Simulation summary

## amorphous Ga-Zn oxide (Ga:Zn = 1:5), O atom (bonded to 3 Zn; to 4 Zn without the defect; 1.65 Å from the defect) at interstitial H (charge +1; as a hydroxyl; nearest metals Zn at 2.4 Å, Zn at 2.5 Å, Zn at 2.5 Å, Zn at 2.6 Å and Zn at 2.6 Å)
DFT-r2SCAN results
remark: not checked against measurements; a learned potential made the glass; without the cell's charged background, about 0.2 eV higher per unit of positive charge; with the core hole its sign may differ
initial-state O 1s binding-energy shift (relative to its element's mean in the defect-free film): -0.15 eV
initial-state O 1s binding-energy shift (relative to the same atom without the defect): -0.22 eV

## MoP (P-6m2), Cl trapped at a vacancy of Mo, Cl next to 2 Mo and 6 P, including the vacancy's formation, Cl taken from Cl2 gas, removed Mo referred to the pure element
DFT-r2SCAN results
remark: not checked against measurements
solution energy (without zero-point energy): 5.11 eV
solution energy (with zero-point energy): 5.15 eV

## 2D TaOCl2 (monolayer, NbOI2 prototype), with the ferroelectric distortion removed, cell fully relaxed
r2SCAN+rVV10 results
remark: not checked against measurements; it has no polar well
energy relative to the polar form: 0.0 meV per 8-atom cell

## bare Cu(110), ordered monolayer of the carboxylic acid C5H10O2 (R-COOH → RCOO* + ½ H2, R = butyl), 4.46 molecules per nm², 2 per cell
optB88-vdW on rev-vdW-DF2 geometries results
remark: not checked against measurements; noisy by about 0.05 eV
work function of the uncoated surface: 4.74 eV

## aminated monoclinic HfO2(001) with surface densities of 3.8 bridging NH2/nm² and 3.8 bridging OH/nm², band of the symmetric N-H stretch of weakly hydrogen-bonded NH2 bonded to two Hf (2 modes per cell) at the reacting site after the step N-H* + HfCl4 → N-HfCl3* + HCl, cell area 1.1 nm²
rev-vdW-DF2 results
remark: the product may have lower forms
mean length of the stretching bonds: 1.026 Å

## zincblende gallium monoarsenide, complex formed by an As antisite on the Ga site and a vacancy on the Ga sublattice, charge 0, spin 1/2, about C1 symmetry, nucleus: Ga with 4 As at 2.43 to 2.52 Å, 2.43 Å from the atom with the most spin
DD-PBE0 on HSE06 geometries results
remark: probably depends on the cell's size; the isotropic part lacks core polarization
isotropic ⁶⁹Ga hyperfine coupling a: -32.1 MHz
axial ⁶⁹Ga hyperfine coupling b (A∥ = a + 2b): 4.50 MHz

## diffusion of the pair of substitutional Si and a vacancy on Al sites along the Σ5 (310)[001] symmetric tilt grain boundary in L12 Al3Sc
DFT-r2SCAN results
remark: not checked against measurements
segregation energy from the same defect in bulk Al3Sc (negative if bound): -1.62 eV

## wurtzite AlN (P63mc), S on N's site next to Sc on Al's site, charge +1, atom: Al with 3 N at 1.85 to 1.86 Å and 1 S at 2.20 Å, 2.2 Å from the defect
PBEsol ΔSCF on r2SCAN geometries results
remark: such values missed their lab check, which had only other elements
core-level Al 2p binding-energy shift (relative to the perfect crystal): 0.60 eV

## ordered In0.5Al0.5P (P-4m2), Re on the Al site
DFT-r2SCAN results
remark: the spin is unsure
unpaired electrons (charge +2): 2
unpaired electrons (charge +1): 1
unpaired electrons (charge 0): 0.0
unpaired electrons (charge -1): 1
local moment on the Re atom (charge +2, in its PAW sphere): 1.25 μB
local moment on the Re atom (charge +1, in its PAW sphere): 0.62 μB

## bare Ge(100), with buckled dimers (p(2×2)), I atom (bonded to Ge of the surface) of reacted HI (split into I (on Ge) and H (on Ge)), coverage 0.78 per nm²
PBEsol ΔSCF on r2SCAN+rVV10 geometries results
remark: not checked against measurements; other products may be lower
core-level I 3d5/2 binding-energy shift (relative to I bonded to H in gaseous HI): -3.59 eV

## S_ad on ZrSi2(021) (Si termination), b > a > c, S at 1.6 atoms nm⁻², global-minimum site
RPBE on rescaled rev-vdW-DF2 geometries results
remark: the same calculation in rev-vdW-DF2 missed its lab check on pure metals
adsorption energy (S taken from gaseous H2S minus H2, negative if exothermic): -1.65 eV

## aluminium arsenide (F-43m), under uniaxial strain perpendicular to (110), in-plane lattice parameters fixed
DFT-r2SCAN results
strain energy (at 1.2% tensile strain): 1.5 meV/atom
strain energy (at 3% tensile strain): 8.9 meV/atom
strain energy (at 6% tensile strain): 33.9 meV/atom
strain energy (at 9% tensile strain): 72.3 meV/atom
strain energy (at 12% tensile strain): 121.6 meV/atom
strain energy (at 15% tensile strain): 179.5 meV/atom

## SiBr2I2–MoSi2(110) adsorption system (tetragonal substrate, molybdenum/silicon surface termination)
RPBE//rev-vdW-DF2 results
remark: the same calculation in rev-vdW-DF2 missed its lab check on binding energies
harmonic free energy of adsorption at 10 Pa (200 °C): 0.05 eV
harmonic free energy of adsorption at 10 Pa (300 °C): 0.32 eV
harmonic free energy of adsorption at 10 Pa (400 °C): 0.59 eV

## amorphous indium gallium zinc oxide with an atomic ratio of In:Ga:Zn = 3:2:1, Zn atom (bonded to 3 O; to 4 O without the defect; 2.31 Å from the defect) at an O vacancy with one H 2.9 Å away (charge -1; as H on metal; the missing O was bonded to 1 In, 1 Ga and 2 Zn; the metals nearest to the vacant site are Ga at 1.7 Å, In at 1.9 Å, Zn at 2.2 Å, Zn at 2.3 Å and In at 3.6 Å)
HSE06 on r2SCAN geometries results
remark: such values missed their lab check; a learned potential made the glass; it may ionize in a larger cell; metals trap two of the electrons, and in HSE06 such forms are almost never as stable as charge +1
quadrupole coupling C_Q of ⁶⁷Zn: 42.4 MHz

## bare Ir(111), C atom (bonded to 3 H and C; one of 4 alike) of intact adsorbed SiH2(NEt2)2, coverage 0.63 per nm²
PBEsol ΔSCF on r2SCAN+rVV10 geometries results
remark: its lab check passed, but had no case like this; at best metastable, as a reacted form is lower
core-level C 1s binding energy (from the Fermi level, calibrated to one measured line): 284.10 eV

## amorphous gallium zinc oxide with an atomic Ga:Zn ratio of 5:1, O atom (bonded to 3 Ga; 3.54 Å from the defect) at interstitial H (charge -1; as H on metal; nearest metals Ga at 1.6 Å, Ga at 1.7 Å, Ga at 2.8 Å, Ga at 3.0 Å and Ga at 3.1 Å)
HSE06 on r2SCAN geometries results
remark: such values missed their lab check; a learned potential made the glass; usually not the lowest form at this charge
quadrupole coupling C_Q of ¹⁷O: 5.82 MHz

## ferroelectric lithium metatantalate, Er on the Ta site
DFT-HSE06 results
remark: the host's gap is unsure; 4f levels left out
transition level above valence band (+3/+2): 0.91 eV
transition level below conduction band (+3/+2): 4.52 eV
transition level above valence band (+2/-2): 1.32 eV
transition level below conduction band (+2/-2): 4.10 eV

## In at the Σ7 (321)[-111] symmetric tilt grain boundary in bcc Mo, one solute atom per 0.93 nm²
DFT-PBEsol results
remark: only its sign in r2SCAN was checked against measurements
Rice-Wang change in the work of separation per solute atom (negative if embrittling) (solute at its most stable site on either fracture surface): -1.56 eV

## layered-hexagonal AlN (constrained flat) with O at a 6.25% anion-site fraction and cation vacancies at a 2.08% cation-site fraction for charge balance, clamped to the wurtzite phase's (0001) plane at +3% biaxial strain, Al47N45O3 cell
HSE06 on r2SCAN+rVV10 geometries results
remark: not checked against measurements
energy relative to the wurtzite film: 195.2 meV per formula unit

## Be-doped polar orthorhombic Hf0.5Zr0.5O2 (Pca2₁) with Be on 3.12% of cation sites and charge-compensating vacancies on 1.56% of O sites, (111) film, +2% biaxial strain, Zr16Hf15BeO63 SQS cell, homogeneous polarization switching via Pbcm with O crossing the cation planes
r2SCAN+rVV10 results
volume per cation site (at the transition state): 33.77 Å³
calculated band gap (at the transition state): 4.0 eV

## gas-phase insertion MoHCp(CO)3 + SiCl2 → Mo(SiHCl2)Cp(CO)3
r2SCAN-D4//ωB97X-D3(BJ) results
remark: the same calculation in ωB97M-V missed its lab check on activation energies
activation enthalpy at 298 K (from separated reactants, singlet path): 18.9 kJ/mol

## Rh in place of one Si atom 5.1 Å below the Si/Ti-terminated Ti5Si3(0001) surface
rev-vdW-DF2 results
remark: this method missed its lab check on pure metals
substitution energy (Rh taken from solid Rh, Si returned to solid Si): 1.12 eV

## amorphous indium zinc oxide with an atomic In:Zn ratio of 1:3, O atom (bonded to 1 In and 3 Zn at 1.91 to 2.19 Å), defect-free, melt-quenched sample 6
r2SCAN with semicore states results
remark: such values missed their lab check; a learned potential made the glass
quadrupole coupling C_Q of ¹⁷O: 2.13 MHz

## near-interface H interstitial in GeO2/Ge(001), host a-GeO2, depth from interface 1: 5.0 Å, bonded neighbors: 1 O at q = +1, 1 O at q = -1
HISS results
remark: one site in one model; shallow levels aren't counted; includes a wider rearrangement of the stack; the H stays a proton, with its electrons on the stack's own atoms; its depth differs with its charge
stable charge with the Fermi level at the VBM of Ge: 1 e
stable charge with the Fermi level at the CBM of Ge: -1 e